Relaxed structures from a DFT study of PH3 adsorbed on fluorinated bixbyite Y2O3(111), with 9.3 F per nm²

They can include metastable forms and reference structures, such as a clean host or a free molecule. Learned potentials proposed many of the starting structures, and made any amorphous part.

A slab (F18H3O63PY48), relaxed in r2SCAN+rVV10 with the first 40 atoms held:
133
Lattice="14.9658 0 0 -7.4829 12.9608 0 0 0 25" pbc="T T F"
O -0.028 6.558 5
O -1.793 9.699 5
O 1.81 9.658 5.001
O 3.585 6.307 5.317
O -3.818 6.697 5.316
O 0.222 12.912 5.317
O 9.199 3.11 5.449
O 7.665 6.412 5.45
O 10.955 0.029 5.457
O 5.573 3.434 5.451
O 2.027 3.454 5.459
O 9.457 9.473 5.458
Y 7.277 2.026 5.811
Y 9.565 5.29 5.811
Y 5.596 5.64 5.811
Y -0.003 8.639 5.75
Y -1.866 5.791 5.893
Y 3.393 8.45 5.894
Y -1.538 11.675 5.894
Y 11.103 2.109 6.04
Y 3.754 2.286 6.041
Y 1.62 5.535 6.039
Y 7.582 8.562 6.041
Y -3.504 8.785 6.039
Y 1.873 11.597 6.039
Y 0.318 2.337 6.259
Y -5.621 11.512 6.259
Y 5.294 12.068 6.259
O 1.976 0.774 6.368
O 13.301 1.325 6.368
O 7.161 10.857 6.368
O 5.379 0.816 6.641
O 11.563 4.25 6.64
O 5.496 7.889 6.642
O -0.355 4.382 6.806
O 3.86 10.463 6.805
O -3.515 11.072 6.805
O -1.696 7.598 7.076
O 1.743 7.694 7.076
O -0.058 10.624 7.076
O 7.549 2.286 7.984
O 5.686 5.309 7.972
O 9.228 5.4 7.983
O 11.055 1.891 8.204
O 3.578 2.445 8.211
O 7.796 8.62 8.216
O 1.983 5.155 8.344
O 2.048 12.113 8.342
O 0.32 2.216 8.425
O -4.04 8.642 8.352
O -5.744 11.554 8.421
O 5.406 12.133 8.424
Y 2.065 0.863 8.844
Y 11.039 4.177 8.83
Y 5.822 7.45 8.823
Y 5.587 1.319 8.902
Y 13.177 1.357 8.859
Y 7.202 10.743 8.866
Y 0.007 4.378 9.002
Y -3.717 10.752 9.002
Y 3.692 10.785 8.995
Y 9.123 1.186 9.115
Y 3.941 4.467 9.12
Y 9.362 7.3 9.144
Y 7.487 4.313 9.155
Y 1.856 7.304 9.194
Y -2.105 7.697 9.194
Y 0.234 10.918 9.191
O -3.505 12.89 9.609
F -0.004 0.006 9.704
O 7.253 0.038 9.749
O -1.97 3.472 9.685
O -0.191 6.563 9.678
O 1.919 9.537 9.707
O 5.458 9.509 9.671
O -1.733 9.844 9.692
O 11.285 6.217 9.845
O 3.913 6.672 9.818
O 5.682 3.288 9.901
O 9.345 3.312 9.961
O 7.425 6.411 9.969
O 12.912 1.002 11.143
O 1.934 1.214 11.124
O 7.583 10.696 11.192
O 0.188 4.285 11.283
O -3.935 10.684 11.329
O 3.767 11.016 11.297
O 9.444 0.939 11.365
O 3.56 4.274 11.359
O 9.388 7.718 11.404
O 1.822 7.464 11.51
O -1.945 7.645 11.495
O 0.099 10.839 11.506
O 5.568 1.141 11.581
F 5.649 7.559 11.606
O 7.476 4.273 11.709
F 11.201 4.258 11.71
Y 3.73 0.014 11.808
Y 5.621 9.822 11.828
Y 0.007 0.131 11.917
Y -1.714 3.15 11.901
Y -0.069 6.469 11.929
Y -1.85 9.784 11.94
Y 7.409 0.018 11.975
Y 5.512 3.247 12.045
Y 3.645 6.408 12.011
Y -3.732 6.555 12.029
Y 1.91 9.697 11.953
Y 9.292 3.126 12.1
Y 7.553 6.427 12.097
Y 11.231 0.009 12.258
Y 1.76 3.144 12.312
Y 9.306 9.761 12.295
O -0.081 2.053 12.904
F -1.831 5.318 12.94
F 3.814 8.728 12.916
F -0.009 8.655 13.034
F -1.997 11.825 12.993
F 5.753 11.874 13.022
F -5.689 12.075 13.001
F 11.264 2.13 13.148
F 5.482 5.465 13.084
F 9.429 5.519 13.116
F 7.373 8.658 13.106
F 7.659 1.979 13.198
F 3.622 2.13 13.189
F 1.854 5.342 13.217
F -3.742 8.631 13.213
F 2.028 11.804 13.237
P -5.482 9.99 15.335
H -4.312 10.636 15.791
H 9.61 8.846 16.151
H 8.582 10.688 16.169

A slab (F18H3O63PY48), relaxed in r2SCAN+rVV10 with the first 40 atoms held:
133
Lattice="14.9658 0 0 -7.4829 12.9608 0 0 0 25" pbc="T T F"
O -0.028 6.558 5
O -1.793 9.699 5
O 1.81 9.658 5.001
O 3.585 6.307 5.317
O -3.818 6.697 5.316
O 0.222 12.912 5.317
O 9.199 3.11 5.449
O 7.665 6.412 5.45
O 10.955 0.029 5.457
O 5.573 3.434 5.451
O 2.027 3.454 5.459
O 9.457 9.473 5.458
Y 7.277 2.026 5.811
Y 9.565 5.29 5.811
Y 5.596 5.64 5.811
Y -0.003 8.639 5.75
Y -1.866 5.791 5.893
Y 3.393 8.45 5.894
Y -1.538 11.675 5.894
Y 11.103 2.109 6.04
Y 3.754 2.286 6.041
Y 1.62 5.535 6.039
Y 7.582 8.562 6.041
Y -3.504 8.785 6.039
Y 1.873 11.597 6.039
Y 0.318 2.337 6.259
Y -5.621 11.512 6.259
Y 5.294 12.068 6.259
O 1.976 0.774 6.368
O 13.301 1.325 6.368
O 7.161 10.857 6.368
O 5.379 0.816 6.641
O 11.563 4.25 6.64
O 5.496 7.889 6.642
O -0.355 4.382 6.806
O 3.86 10.463 6.805
O -3.515 11.072 6.805
O -1.696 7.598 7.076
O 1.743 7.694 7.076
O -0.058 10.624 7.076
O 7.55 2.282 7.984
O 5.68 5.308 7.971
O 9.225 5.394 7.981
O 11.057 1.89 8.206
O 3.577 2.444 8.213
O 7.793 8.618 8.212
O 1.982 5.157 8.348
O -4.043 8.646 8.348
O 2.048 12.114 8.342
O 0.322 2.216 8.428
O -5.743 11.556 8.419
O 5.407 12.133 8.424
Y 2.066 0.861 8.848
Y 11.04 4.177 8.833
Y 5.819 7.449 8.819
Y 5.591 1.317 8.902
Y 13.178 1.353 8.866
Y 7.201 10.74 8.858
Y 0.006 4.377 9.004
Y -3.712 10.756 8.995
Y 3.692 10.792 9.001
Y 9.128 1.186 9.122
Y 3.94 4.465 9.124
Y 9.359 7.296 9.13
Y 7.483 4.311 9.153
Y 1.856 7.304 9.197
Y -2.106 7.7 9.192
Y 0.236 10.919 9.189
O -3.502 12.892 9.613
F -0.003 0.006 9.709
O -1.967 3.466 9.685
O -0.195 6.565 9.684
O 1.924 9.538 9.708
O 5.449 9.506 9.669
O -1.734 9.842 9.684
O 7.26 0.04 9.755
O 11.287 6.225 9.833
O 3.917 6.673 9.828
O 5.68 3.284 9.903
O 9.34 3.312 9.954
O 7.418 6.41 9.966
O 1.937 1.196 11.142
O 12.916 0.993 11.162
O 7.596 10.67 11.151
O 0.19 4.284 11.286
O -3.926 10.684 11.313
O 3.77 11.021 11.323
O 9.456 0.947 11.378
O 3.558 4.271 11.363
O 9.382 7.709 11.378
O 1.819 7.459 11.512
O -1.958 7.653 11.51
O 0.087 10.829 11.489
O 5.575 1.136 11.591
F 5.662 7.566 11.64
O 7.473 4.276 11.705
F 11.197 4.281 11.662
Y 3.741 0.01 11.814
Y 5.626 9.822 11.824
Y 0.014 0.125 11.922
Y -1.72 3.147 11.902
Y -0.075 6.469 11.932
Y -1.848 9.792 11.934
Y 7.426 0.009 11.983
Y 5.513 3.243 12.047
Y 3.643 6.406 12.018
Y -3.743 6.558 12.022
Y 1.904 9.696 11.951
Y 9.296 3.134 12.092
Y 7.556 6.422 12.094
Y 9.31 9.755 12.245
Y 11.232 0.013 12.304
Y 1.76 3.142 12.317
O -0.08 2.048 12.911
F -1.841 5.314 12.937
F 3.81 8.727 12.919
F -0.008 8.656 13.033
F -1.992 11.821 12.993
F 5.83 11.829 13.004
F -5.704 11.991 13.022
F 11.279 2.212 13.116
F 5.48 5.458 13.086
F 9.432 5.512 13.108
F 7.433 8.692 13.133
F 7.67 1.984 13.203
F 3.623 2.128 13.192
F 1.854 5.338 13.223
F -3.836 8.654 13.227
F 1.931 11.8 13.202
P 11.59 0.024 15.34
H 12.73 0.675 15.863
H 4.24 11.799 16.096
H 10.648 0.646 16.189

A slab (F18H3O63PY48), relaxed in r2SCAN+rVV10 with the first 40 atoms held:
133
Lattice="14.9658 0 0 -7.4829 12.9608 0 0 0 25" pbc="T T F"
O -0.028 6.558 5
O -1.793 9.699 5
O 1.81 9.658 5.001
O 3.585 6.307 5.317
O -3.818 6.697 5.316
O 0.222 12.912 5.317
O 9.199 3.11 5.449
O 7.665 6.412 5.45
O 10.955 0.029 5.457
O 5.573 3.434 5.451
O 2.027 3.454 5.459
O 9.457 9.473 5.458
Y 7.277 2.026 5.811
Y 9.565 5.29 5.811
Y 5.596 5.64 5.811
Y -0.003 8.639 5.75
Y -1.866 5.791 5.893
Y 3.393 8.45 5.894
Y -1.538 11.675 5.894
Y 11.103 2.109 6.04
Y 3.754 2.286 6.041
Y 1.62 5.535 6.039
Y 7.582 8.562 6.041
Y -3.504 8.785 6.039
Y 1.873 11.597 6.039
Y 0.318 2.337 6.259
Y -5.621 11.512 6.259
Y 5.294 12.068 6.259
O 1.976 0.774 6.368
O 13.301 1.325 6.368
O 7.161 10.857 6.368
O 5.379 0.816 6.641
O 11.563 4.25 6.64
O 5.496 7.889 6.642
O -0.355 4.382 6.806
O 3.86 10.463 6.805
O -3.515 11.072 6.805
O -1.696 7.598 7.076
O 1.743 7.694 7.076
O -0.058 10.624 7.076
O 7.547 2.286 7.983
O 5.682 5.309 7.972
O 9.225 5.394 7.983
O 11.056 1.891 8.204
O 3.574 2.444 8.211
O 7.795 8.617 8.214
O 1.979 5.159 8.345
O 2.048 12.114 8.34
O 0.323 2.216 8.428
O -4.042 8.644 8.353
O -5.742 11.555 8.421
O 5.408 12.132 8.424
Y 11.039 4.174 8.833
Y 5.823 7.448 8.823
Y 2.065 0.861 8.851
Y 5.588 1.32 8.897
Y 13.18 1.355 8.861
Y 7.201 10.742 8.862
Y 0.004 4.378 9.003
Y -3.711 10.756 8.998
Y 3.692 10.785 8.995
Y 9.125 1.187 9.115
Y 3.937 4.468 9.117
Y 9.359 7.293 9.137
Y 7.483 4.308 9.161
Y 1.851 7.306 9.195
Y -2.107 7.699 9.194
Y 0.236 10.921 9.19
O -3.5 12.894 9.617
F -0.001 0.006 9.71
O -1.968 3.468 9.683
O -0.198 6.564 9.684
O 1.92 9.538 9.706
O 5.455 9.507 9.67
O -1.73 9.843 9.69
O 7.252 0.041 9.751
O 11.287 6.217 9.842
O 3.914 6.678 9.822
O 5.672 3.284 9.899
O 9.343 3.313 9.963
O 7.419 6.404 9.976
O 12.918 0.998 11.145
O 1.938 1.195 11.144
O 7.584 10.685 11.17
O 0.186 4.285 11.284
O -3.928 10.684 11.313
O 3.77 11.015 11.298
O 9.457 0.937 11.355
O 3.548 4.277 11.354
O 9.382 7.712 11.382
O 1.814 7.467 11.508
O -1.958 7.655 11.509
O 0.101 10.838 11.502
O 5.576 1.146 11.606
F 5.666 7.571 11.632
O 7.465 4.258 11.707
F 11.207 4.253 11.694
Y 3.74 0.009 11.817
Y 5.623 9.825 11.828
Y 0.012 0.123 11.927
Y -1.714 3.146 11.902
Y -0.076 6.471 11.933
Y -1.845 9.791 11.938
Y 7.422 0.016 11.979
Y 5.493 3.255 12.043
Y 3.637 6.416 12.008
Y -3.74 6.554 12.025
Y 1.91 9.698 11.952
Y 9.294 3.13 12.108
Y 7.554 6.409 12.109
Y 11.233 0.011 12.258
Y 1.756 3.144 12.317
Y 9.311 9.752 12.251
O -0.08 2.048 12.904
F -1.836 5.318 12.935
F 3.811 8.726 12.91
F -0.01 8.658 13.031
F -1.993 11.822 12.989
F 5.761 11.867 13.016
F -5.7 11.995 13.022
F 11.271 2.132 13.145
F 5.457 5.476 13.072
F 9.443 5.505 13.079
F 7.432 8.689 13.133
F 7.724 1.93 13.229
F 3.622 2.144 13.197
F 1.85 5.345 13.216
F -3.832 8.657 13.226
F 2.021 11.807 13.228
H 5.79 3.209 14.984
P 6.94 3.95 15.374
H 7.389 2.922 16.241
H 6.232 4.638 16.393

A slab (F18H3O63PY48), relaxed in r2SCAN+rVV10 with the first 40 atoms held:
133
Lattice="14.9658 0 0 -7.4829 12.9608 0 0 0 25" pbc="T T F"
O -0.028 6.558 5
O -1.793 9.699 5
O 1.81 9.658 5.001
O 3.585 6.307 5.317
O -3.818 6.697 5.316
O 0.222 12.912 5.317
O 9.199 3.11 5.449
O 7.665 6.412 5.45
O 10.955 0.029 5.457
O 5.573 3.434 5.451
O 2.027 3.454 5.459
O 9.457 9.473 5.458
Y 7.277 2.026 5.811
Y 9.565 5.29 5.811
Y 5.596 5.64 5.811
Y -0.003 8.639 5.75
Y -1.866 5.791 5.893
Y 3.393 8.45 5.894
Y -1.538 11.675 5.894
Y 11.103 2.109 6.04
Y 3.754 2.286 6.041
Y 1.62 5.535 6.039
Y 7.582 8.562 6.041
Y -3.504 8.785 6.039
Y 1.873 11.597 6.039
Y 0.318 2.337 6.259
Y -5.621 11.512 6.259
Y 5.294 12.068 6.259
O 1.976 0.774 6.368
O 13.301 1.325 6.368
O 7.161 10.857 6.368
O 5.379 0.816 6.641
O 11.563 4.25 6.64
O 5.496 7.889 6.642
O -0.355 4.382 6.806
O 3.86 10.463 6.805
O -3.515 11.072 6.805
O -1.696 7.598 7.076
O 1.743 7.694 7.076
O -0.058 10.624 7.076
O 7.552 2.287 7.985
O 5.686 5.311 7.973
O 9.227 5.4 7.985
O 11.056 1.889 8.204
O 3.574 2.447 8.21
O 7.799 8.617 8.216
O 1.983 5.16 8.345
O 2.047 12.112 8.342
O 0.321 2.216 8.425
O -4.04 8.639 8.356
O -5.744 11.552 8.419
O 5.405 12.132 8.423
Y 2.064 0.86 8.844
Y 11.042 4.179 8.83
Y 5.825 7.451 8.819
Y 5.588 1.319 8.9
Y 13.178 1.355 8.858
Y 7.199 10.742 8.858
Y 0.008 4.377 9
Y -3.71 10.755 8.992
Y 3.691 10.784 8.995
Y 9.126 1.186 9.115
Y 3.941 4.468 9.12
Y 7.486 4.312 9.162
Y 1.857 7.305 9.196
Y 9.368 7.292 9.15
Y -2.114 7.687 9.204
Y 0.233 10.914 9.192
O -3.504 12.894 9.601
F -0.003 0.008 9.703
O 7.254 0.035 9.747
O -1.969 3.47 9.685
O -0.196 6.567 9.688
O 1.918 9.536 9.708
O 5.454 9.506 9.671
O -1.732 9.831 9.698
O 3.919 6.675 9.826
O 5.676 3.285 9.895
O 11.283 6.207 9.86
O 9.354 3.315 9.964
O 7.424 6.417 9.973
O 12.915 0.994 11.144
O 1.934 1.192 11.136
O 7.577 10.696 11.167
O 0.212 4.272 11.265
O -3.942 10.701 11.29
O 3.765 11.017 11.297
O 9.443 0.941 11.366
O 3.562 4.274 11.362
O 9.398 7.707 11.42
O 1.826 7.464 11.512
O -1.97 7.64 11.538
O 0.096 10.838 11.508
O 5.568 1.137 11.569
F 5.658 7.572 11.642
O 7.464 4.269 11.681
F 11.215 4.264 11.746
Y 3.735 0.01 11.804
Y 5.617 9.829 11.829
Y 0.007 0.123 11.92
Y -1.701 3.143 11.896
Y -0.063 6.463 11.928
Y -1.86 9.79 11.942
Y 7.41 0.018 11.971
Y 5.512 3.241 12.04
Y 3.646 6.408 12.015
Y 1.908 9.698 11.955
Y 9.289 3.134 12.1
Y 7.546 6.417 12.1
Y -3.747 6.547 12.079
Y 9.307 9.775 12.246
Y 11.229 0.011 12.259
Y 1.765 3.138 12.312
O -0.074 2.046 12.903
F -1.747 5.258 12.937
F 3.81 8.734 12.919
F -0.01 8.651 13.038
F -2.002 11.828 12.983
F 5.755 11.87 13.018
F -5.706 11.999 13.024
F 5.488 5.46 13.084
F 9.38 5.465 13.096
F 7.426 8.705 13.129
F 7.647 1.99 13.188
F 3.63 2.123 13.183
F 11.262 2.123 13.152
F 1.849 5.341 13.217
F -3.799 8.806 13.235
F 2.025 11.804 13.235
P -3.191 6.627 15.183
H -1.977 7.32 15.399
H -2.88 5.541 16.035
H -3.932 7.357 16.141
